1. silicon-rich a-SiN:H ([H] = 13 at.%, cell composition Si52N56H16), reaction Si-Si + HF → Si-F + H-Si of one molecule with one Si-Si bond, minimum from a search over such bonds: PBE0-D3(BJ) on r²SCAN+rVV10 geometries (remark: barely checked against measurements; the glass is a bond-switching model; probably about 0.2 eV too low, to judge by coupled cluster on molecules) transition-state energy relative to the gas-phase molecule and pristine glass 0.35 eV
2. a-Si3N4 slab terminated by NH2 (4.3 nm⁻²) and NH (4.3 nm⁻²), reaction N-H* + HfCl4 → N-HfCl3* + HCl at a full inhibitor layer of 2,2,6,6-tetramethyl-3,5-heptanedione (enol) (bound by Hthd + NH2* → C11H19O2* + NH3; 1.7 per nm²), supercell area of 1.16 nm²: HSE06-D3(BJ)//r²SCAN+rVV10 (remark: not checked against measurements; a higher saddle may lie on the way; its edge-sharing tetrahedra may be unusually reactive; one patch of a glass that a learned potential made; the slab has a lower form) saddle-point energy relative to the isolated reactants 2.10 eV, activation barrier relative to the adsorbed state 2.59 eV, inhibitor-induced shift in transition-state energy (inhibited minus uninhibited surface, each at its best site) 3.60 eV
3. amorphous SiO2 with 1.4 free OH per nm², etch step (*O)2SiF2 + HF(g) + HF(g) → (*O)SiF3 + *OH + HF(g) (HF breaking the Si-O back bond, with a second HF as the proton's relay; once the site has reacted with 1 HF), at the Si that starts bonded to F at 1.58, F at 1.58, O at 1.59 and O at 1.60 Å, whose 1.60 Å bond breaks, 1.45 nm² cell: HSE06-D3(BJ)//r²SCAN+rVV10 with a CCSD(T) cluster correction (remark: r2SCAN+rVV10 missed its lab check on barriers; one patch of a glass that a learned potential made; one site of one small amorphous model; the surface is metastable, as it has a lower form) ΔETS vs. isolated reactants 0.09 eV, reverse barrier from the adsorbed products 0.87 eV
4. bare platinum(111), reaction Ru(chd)(CO)3 → RuC9H8O3* (in which its Ru-C bond parts; Ru(chd)(CO)3 = tricarbonyl(1,3-cyclohexadiene)ruthenium), supercell area of 1.07 nm²: r²SCAN+rVV10 (remark: this method missed its lab check on barriers; its electronic state is in doubt; the saddle may be that of another motion) saddle-point energy relative to the isolated reactants -0.80 eV
5. bare copper(111), reaction [C6H4N3]* + Ru(tmm)(CO)3 → [C6H4N3]Ru(tmm)(CO)2* + CO (Ru(tmm)(CO)3 = tricarbonyl(trimethylenemethane)ruthenium) at a full inhibitor layer of benzotriazole (bound by benzotriazole → C6H4N3* + ½ H2; 4.7 per nm²), less one molecule per cell,, supercell area of 1.48 nm²: optB88-vdW//r²SCAN+rVV10 (remark: not checked against measurements) saddle-point energy relative to the isolated reactants 1.65 eV, activation barrier relative to the adsorbed state 2.39 eV, energy change of reaction from isolated reactants to adsorbed products 0.67 eV, energy of the separated products relative to the separated reactants 1.33 eV
6. non-crystalline SiC hydrogenated to 42 at.% H (cell formula Si40C44H60), reaction Si-CH3 + NH3 → Si-NH2 + CH4 of one molecule with one Si-CH3 bond, one site picked for a low TS, d(Si–C) = 1.85 Å, CN(attacked Si) = 4 C, CN(leaving C) = 3 H + 1 Si, angles to the bond at C = 105°, 111°, 116°: PBE0-D3(BJ) on r²SCAN+rVV10 geometries (remark: barely checked against measurements; the glass is a bond-switching model; probably about 0.2 eV too low, to judge by coupled cluster on molecules) transition-state energy relative to the gas-phase molecule and pristine glass 1.78 eV, Ea (from the molecule's lowest state next to the bond) 2.01 eV
7. clean TiN(100) surface, reaction MoO2Cl2 → MoO2Cl* + Cl* at a full inhibitor layer of butyltrihydroxysilane (bound by Si(nBu)(OH)3 → SiC4H11O3* + ½ H2; 5.6 per nm²), less one molecule per cell,, supercell area of 1.78 nm²: r²SCAN+rVV10 (remark: not checked against measurements; from a constrained structure, not a true saddle) saddle-point energy relative to the isolated reactants -0.28 eV, activation barrier relative to the adsorbed state 0.91 eV, inhibitor-induced shift in transition-state energy (inhibited minus uninhibited surface, each at its best site) 3.68 eV
8. amorphous Al2O3 with 7.2 OH/nm², reaction O-[C4H12NSi]* + WF6 → O-WF5* + [C4H12NSi]F at a full inhibitor layer of bis(dimethylamino)dimethylsilane (bound by SiMe2(NMe2)2 + H* → SiC4H12N* + C2H7N; 1.8 per nm²), less one molecule per cell,, supercell area of 1.11 nm²: rev-vdW-DF2//r²SCAN+rVV10 (remark: not checked against measurements; an unconfirmed saddle; one patch of a glass that a learned potential made; other bonds change too; the slab has a lower form) saddle-point energy relative to the isolated reactants -0.14 eV, activation barrier relative to the adsorbed state 0.63 eV
9. bare W(110), reaction Hf(NEtMe)4 → C12H31HfN4* + H* (by C-H scission; Hf(NEtMe)4 = tetrakis(ethylmethylamido)hafnium) at a full inhibitor layer of butanethiol (bound by BuSH → C4H9* + S* + ½ H2; 2.7 per nm²), less one molecule per cell,, 1.48 nm² cell: rev-vdW-DF2//r²SCAN+rVV10 (remark: not checked against measurements) saddle-point energy relative to the isolated reactants -0.58 eV, activation barrier relative to the adsorbed state 0.48 eV, inhibitor-induced shift in transition-state energy (inhibited minus uninhibited surface, each at its best site) 2.25 eV
10. bare cobalt(0001), reaction [C5H14NSi]* + CoCp2 → C5H5* + [C5H14NSi]Co(C5H5)* (CoCp2 = bis(cyclopentadienyl)cobalt) at a full inhibitor layer of (dimethylamino)trimethylsilane (bound by SiMe3(NMe2) → SiC5H14N* + ½ H2; 2.0 per nm²), supercell area of 1.47 nm²: r²SCAN+rVV10 (remark: not checked against measurements; from a constrained structure, not a true saddle) saddle-point energy relative to the isolated reactants 1.81 eV, activation barrier relative to the adsorbed state 2.53 eV
11. bare molybdenum(110), reaction Si(nPr)(OMe)3 → SiC5H13O2* + CH2O* + H* (in which further bonds part too; Si(nPr)(OMe)3 = trimethoxy(propyl)silane), supercell area of 1.12 nm²: rev-vdW-DF2//r²SCAN+rVV10 (remark: r2SCAN+rVV10 missed its lab check on barriers) saddle-point energy relative to the isolated reactants -1.36 eV, greatest barrier out of a local minimum on the reaction path 0.54 eV
12. bare ruthenium(0001), reaction [C2H3O2]* + Ru(EtCp)2 → EtCp* + [C2H3O2]Ru(EtCp)* (Ru(EtCp)2 = bis(ethylcyclopentadienyl)ruthenium) at a full inhibitor layer of acetic acid (bound by AcOH → C2H3O2* + ½ H2; 7.6 per nm²), less one molecule per cell,, supercell area of 1.57 nm²: r²SCAN+rVV10 (remark: not checked against measurements; from a constrained structure, not a true saddle) saddle-point energy relative to the isolated reactants 4.00 eV, activation barrier relative to the adsorbed state 4.65 eV
13. amorphous Ta2O5 with 4.7 OH per nm², reaction O-H* + MoCl5 → O-MoCl4* + HCl at a full inhibitor layer of acetylacetone (enol) (bound by Hacac + OH* → C5H7O2* + H2O; 3.1 per nm²), less one molecule per cell,, 1.27 nm² cell: HSE06-D3(BJ)//r²SCAN+rVV10 (remark: not checked against measurements; one patch of a glass that a learned potential made; the slab has a lower form) saddle-point energy relative to the isolated reactants -0.91 eV, activation barrier relative to the adsorbed state 0.65 eV, inhibitor-induced shift in transition-state energy (inhibited minus uninhibited surface, each at its best site) 1.54 eV, energy change of reaction from isolated reactants to adsorbed products -2.02 eV, energy of the separated products relative to the separated reactants -1.65 eV
14. amorphous SiO2 network averaging 1/6 OH group per Si atom (model stoichiometry Si36O75H6), reaction Si-O + NH3 → Si-NH2 + H-O of one molecule with one Si-O bond, minimum from a search over such bonds: rev-vdW-DF2 on r²SCAN+rVV10 geometries (remark: barely checked against measurements; the glass is a bond-switching model; probably about 0.2 eV too low, to judge by coupled cluster on molecules) transition-state energy relative to the gas-phase molecule and pristine glass 0.30 eV
15. hydrogenated amorphous silicon carbon nitride (SiCN:H) with 39 at.% H (model composition Si36N22C28H54), reaction Si-CH3 + H2 → Si-H + CH4 of one molecule with one Si-CH3 bond, one bond selected for low ETS, r = 1.86 Å, θ(Si–C–X) = 109°/112°/113°, nearest neighbors of attacked Si: 3 N and 1 C, of leaving C: 3 H and 1 Si: r²SCAN on r²SCAN+rVV10 geometries (remark: barely checked against measurements; the glass is a bond-switching model; other bonds change too; probably about 0.2 eV too low, to judge by coupled cluster on molecules) transition-state energy relative to the gas-phase molecule and pristine glass 2.67 eV, Ea (from the molecule's lowest state next to the bond) 2.70 eV
16. amorphous HfO2 with 6.7 OH/nm², reaction O-H* + HfCl4 → O-HfCl3* + HCl at a full inhibitor layer of ethanethiol (bound by EtSH + OH* → C2H5S* + H2O; 3.3 per nm²), less one molecule per cell,, supercell area of 1.19 nm²: HSE06-D3(BJ)//r²SCAN+rVV10 (remark: not checked against measurements; one patch of a glass that a learned potential made) saddle-point energy relative to the isolated reactants -0.73 eV, activation barrier relative to the adsorbed state 1.64 eV, inhibitor-induced shift in transition-state energy (inhibited minus uninhibited surface, each at its best site) 1.04 eV, energy of the separated products relative to the separated reactants -0.70 eV
17. hydroxylated m-ZrO2(-111) with 4.5 bridging OH/nm², reaction [C4H8O]H* + MoO2Cl2 → [C4H8O]MoOCl2(OH)* at a full inhibitor layer of butanal (bound by butanal + H* → C4H9O*; 3.0 per nm²), less one molecule per cell,, supercell area of 1.33 nm²: r²SCAN+rVV10 (remark: not checked against measurements) saddle-point energy relative to the isolated reactants 0.05 eV, activation barrier relative to the adsorbed state 2.28 eV, energy change of reaction from isolated reactants to adsorbed products -0.20 eV
18. porous organosilicate glass (SiCOH) with a CH3:Si ratio of 2:3 (Si27C18O45H54 model), reaction Si-CH3 + H2 → Si-H + CH4 of one molecule with one Si-CH3 bond, one bond selected for low ETS, r = 1.84 Å, θ(Si–C–X) = 109°/111°/112°, nearest neighbors of attacked Si: 3 O and 1 C, of leaving C: 3 H and 1 Si: rev-vdW-DF2 on r²SCAN+rVV10 geometries (remark: barely checked against measurements; the glass is a bond-switching model; other bonds change too; probably about 0.2 eV too low, to judge by coupled cluster on molecules) transition-state energy relative to the gas-phase molecule and pristine glass 2.87 eV, Ea (from the molecule's lowest state next to the bond) 2.95 eV
19. borosilicate glass with four B to 15 Si (modelled as Si30B8O72), reaction B-O + NH3 → B-NH2 + H-O of one molecule with one B-O bond, at one 1.37 Å bond picked for a low product, with the attacked B bonded to 3 O, and the leaving O to 2 B at an angle of 130° to the bond: rev-vdW-DF2 on r²SCAN+rVV10 geometries (remark: barely checked against measurements; the glass is a bond-switching model; probably about 0.2 eV too low, to judge by coupled cluster on molecules) transition-state energy relative to the gas-phase molecule and pristine glass 0.30 eV, Ea (from the molecule's lowest state next to the bond) 1.32 eV
20. a-Si2N2O with mixed termination (1.7 NH2 + 3.4 OH + 3.4 NH per nm²), reaction O-[C3H9Si]* + HfCl4 → O-HfCl3* + [C3H9Si]Cl at a full inhibitor layer of (dimethylamino)trimethylsilane (bound by SiMe3(NMe2) + H* → SiC3H9* + C2H7N; 2.5 per nm²), less one molecule per cell,, supercell area of 1.18 nm²: ωB97M-V//r²SCAN+rVV10 (remark: not checked against measurements; its edge-sharing tetrahedra may be unusually reactive; one patch of a glass that a learned potential made; the slab has a lower form) saddle-point energy relative to the isolated reactants 0.29 eV, activation barrier relative to the adsorbed state 1.57 eV, energy change of reaction from isolated reactants to adsorbed products -0.90 eV, energy of the separated products relative to the separated reactants -0.32 eV
21. clean TiC(100) surface, reaction HfCl4 → HfCl3* + Cl* at a full inhibitor layer of butanethiol (bound by BuSH → C4H9S* + H*; 2.5 per nm²), supercell area of 1.21 nm²: rev-vdW-DF2//r²SCAN+rVV10 (remark: not checked against measurements; an unconfirmed saddle) saddle-point energy relative to the isolated reactants -1.43 eV, activation barrier relative to the adsorbed state 0.93 eV, inhibitor-induced shift in transition-state energy (inhibited minus uninhibited surface, each at its best site) -0.49 eV
22. Cu2O(100) with 5.6 bridging OH per nm² (a model of copper's native oxide), reaction O-H* + Hf(NMe2)4 → O-Hf(NMe2)3* + HNMe2 (Hf(NMe2)4 = tetrakis(dimethylamido)hafnium) at a full inhibitor layer of aniline (bound by aniline + OH* → C6H6N* + H2O; 4.2 per nm²), 1.43 nm² cell: rev-vdW-DF2//r²SCAN+rVV10 (remark: not checked against measurements; from a constrained structure, not a true saddle) saddle-point energy relative to the isolated reactants 4.14 eV, activation barrier relative to the adsorbed state 4.75 eV
23. BPSG with an atomic ratio B:P:Si = 3:2:14 (modeled as Si28B6P4O75), reaction P-O + H2O → P-OH + H-O of one molecule with one P-O bond, one bond selected for low product energy, r = 1.58 Å, CN(attacked P) = 4 O, CN(leaving O) = 1 P + 1 Si, angle at the leaving atom 122°: r²SCAN on r²SCAN+rVV10 geometries (remark: barely checked against measurements; the glass is a bond-switching model; other bonds change too; probably about 0.2 eV too low, to judge by coupled cluster on molecules) transition-state energy relative to the gas-phase molecule and pristine glass 1.40 eV, Ea (from the molecule's lowest state next to the bond) 1.82 eV
24. bare NiSi(010), in the setting Pnma, whose b is the shortest axis, reaction Ru(tmm)(CO)3 → Ru(tmm)(CO)2* + CO* (Ru(tmm)(CO)3 = tricarbonyl(trimethylenemethane)ruthenium) at a full inhibitor layer of aniline (bound by aniline → C6H6N* + H*; 2.7 per nm²), less one molecule per cell,, 1.13 nm² cell: rev-vdW-DF2//r²SCAN+rVV10 (remark: not checked against measurements; other bonds change too; the slab has a lower form; the top may be a constrained point on the way into the layer) saddle-point energy relative to the isolated reactants 0.19 eV, inhibitor-induced shift in transition-state energy (inhibited minus uninhibited surface, each at its best site) 1.34 eV
25. a-WO3 with 4.1 OH/nm² (W native oxide model), reaction O-[C5H13O2Si]* + Hf(NMe2)4 → O-Hf(NMe2)3* + [C5H13O2Si]NMe2 (Hf(NMe2)4 = tetrakis(dimethylamido)hafnium) at a full inhibitor layer of trimethoxy(propyl)silane (bound by Si(nPr)(OMe)3 + H* → SiC5H13O2* + CH4O; 2.0 per nm²), supercell area of 1.46 nm²: rev-vdW-DF2//r²SCAN+rVV10 (remark: not checked against measurements; from a constrained structure, not a true saddle; one patch of a glass that a learned potential made) saddle-point energy relative to the isolated reactants 1.85 eV
26. fluorosilicate glass (SiOF) with 7% F (modelled as Si36F8O68), reaction Si-F + HF → Si-F + HF of one molecule with one Si-F bond, at one 1.58 Å bond picked as typical, with the attacked Si bonded to F at 1.58, O at 1.60, O at 1.60 and O at 1.61 Å, and the leaving F to 1 Si: rev-vdW-DF2 on r²SCAN+rVV10 geometries (remark: barely checked against measurements; the glass is a bond-switching model; probably about 0.2 eV too low, to judge by coupled cluster on molecules) transition-state energy relative to the gas-phase molecule and pristine glass 1.16 eV, Ea (from the molecule's lowest state next to the bond) 1.45 eV
27. phosphosilicate glass with one P to eight Si (modelled as Si32P4O74), reaction Si-O + HCl → Si-Cl + H-O of one molecule with one Si-O bond, lowest found in a search over such bonds: r²SCAN on r²SCAN+rVV10 geometries (remark: barely checked against measurements; the glass is a bond-switching model; probably about 0.2 eV too low, to judge by coupled cluster on molecules) transition-state energy relative to the gas-phase molecule and pristine glass 0.85 eV
28. amorphous TiO2 with 4.1 OH per nm², reaction [C4H9S]* + Ru(EtCp)2 → EtCp* + [C4H9S]Ru(EtCp) (Ru(EtCp)2 = bis(ethylcyclopentadienyl)ruthenium) at a full inhibitor layer of butanethiol (bound by BuSH + OH* → C4H9S* + H2O; 2.7 per nm²), 1.46 nm² cell: HSE06-D3(BJ)//r²SCAN+rVV10 (remark: not checked against measurements; from a constrained structure, not a true saddle; one patch of a glass that a learned potential made; the constraint may raise the top; the products lie above the transition state) saddle-point energy relative to the isolated reactants 1.25 eV
29. Si42C10O64 model of amorphous silicon oxycarbide containing 9 at.% carbon and no hydrogen, reaction Si-C + H2O → Si-OH + H-C of one molecule with one Si-C bond, at one 1.98 Å bond picked for a low product, with the attacked Si bonded to 3 O and 1 C, and the leaving C to 4 Si at angles of 108°, 108° and 120° to the bond: r²SCAN+rVV10 (remark: barely checked against measurements; the glass is a bond-switching model; probably about 0.2 eV too low, to judge by coupled cluster on molecules; the highest of 3 saddles; a higher saddle may lie on the way) transition-state energy relative to the gas-phase molecule and pristine glass 0.53 eV